First-principles data

1. PtAuBi3 (space group #11): DFT-r2SCAN ⟨d_NN⟩ (Pt site, 9-fold coordination) 2.924 Å